Ni$_3$Pb [I4/mmm]
functional: HISS+SOC
calculated bandgap energy: 0.00 eV